We ran RPBE on O at the Σ5 (001) twist grain boundary in fcc Al (one solute atom per 0.80 nm²) (remark: the same calculation in r2SCAN missed its lab check) and found that its energy change on moving the solute from an interstitial site in bulk Al to the most stable segregation site is -0.15 eV.